Simulation summary

r2SCAN gives a (110)-oriented surface of AlN (aluminum nitride) in F-43m (10.8 Å thick film) a conduction band minimum below the vacuum level of 2.63 eV. When AlN (P63mc) is measured, the electron affinity is 1.9 eV.

PBEsol gives a 2D slab of SnGe₅S₃Se₃ (remark: doubtful: the k-points may have missed a band edge, or a crossing of bands) a conduction band minimum below the vacuum level of 3.39 eV.